| crystal | symmetry | theory | ΘD (elastic) [K] |
|---|---|---|---|
| TiIr | Cmcm | MACE-MPA-0 (machine-learned potential) | 335.7 |
| AlPS₂Te₂ | P1 | PBEsol | 185.3 |
| CoPd₃Si₈ | Cmmm | HSE06 | 325.7 |
| MgMoTeO6 | P312 | LDA+U | 493.7 |
| WNbZrSnS₈ | P1̄ | GFN1-xTB (tight binding) | 239.0 |
| Sr₂HfS₄ | I4/mmm | optPBE-vdW | 298.4 |
| Hf₃NbC₄ | Cmmm | PBEsol | 600.8 |
| PbSn₃Se₃S | Amm2 | SOGGA11 | 241.1 |